DFT results

We ran PBEsol ΔSCF on HSE06 geometries on an As atom (bonded to 1 Ga at 2.42 Å, 1 Al at 2.47 Å and 1 In at 2.66 Å; 5.5 Å from the defect's centre; 1.0 Å into the In0.5Ga0.5As from the interface) at a regular As-As bond with added 2 H (charge 0; 1.2 Å into the In0.5Ga0.5As from the interface) in a stack of overlayer of Al2O3 on (001)-oriented In0.5Ga0.5As terminated by arsenic atoms (remark: atoms' shifts narrowly missed their lab check; one small model of the interface; the alloy is an ordered stand-in; atoms move off their sites) and found that its XPS binding-energy shift of As 3d from the same atom's defect-free value is 0.21 eV, its initial-state As 3d binding energy shift relative to the same atom in the defect-free structure is 0.13 eV and its contribution of final-state screening to the arsenic 3d XPS shift compared with the same atom without the defect is 0.08 eV. When Ca on Ge's site in rutile GeO2 (P42/mnm) is calculated with DD-RSH-CAM (remark: a further charge may be stable), the highest stable charge state is 0.00 e and the lower limit of the stable charge states is -2 e.